ordered Hf0.5Zr0.5O2 in Pc, H_{i}-F_{O} associate, at an O site coordinated by 1 Hf and 2 Zr (mean distance 2.11 Å), magnetic moment 0 μB in charge state +2 and 1 μB in charge state +1 by DFT (r2SCAN) (remark: one charge is never the lowest (negative U); the pair isn't bound at some charges; such values missed their lab check) → Franck–Condon relaxation energy in charge state +2 after a vertical transition from charge state +1 0.80 eV, dimensionless Huang–Rhys coupling constant S for the defect relaxing in charge state +2 from its charge +1 geometry 17, energy of the effective phonon mode at charge +2, 1D configuration coordinate for the +2/+1 transition 39 meV, energy of the effective phonon mode at charge +1, 1D configuration coordinate for the +2/+1 transition 26 meV
Si, N_{i}-Sn_{Si} associate, net spin moment: 0 μB for charge +1, 1 μB for charge 0 by hybrid DFT (HSE06) (remark: such values missed their lab check) → Franck–Condon relaxation energy in charge state +1 after a vertical transition from charge state 0 0.11 eV, dimensionless Huang–Rhys coupling constant S for the defect relaxing in charge state +1 from its charge 0 geometry 5.7, energy of the effective phonon mode at charge +1, 1D configuration coordinate for the +1/0 transition 20 meV, Franck–Condon relaxation energy in charge state 0 after a vertical transition from charge state +1 0.11 eV, dimensionless Huang–Rhys coupling constant S for the defect relaxing in charge state 0 from its charge +1 geometry 5.6, energy of the effective phonon mode at charge 0, 1D configuration coordinate for the +1/0 transition 20 meV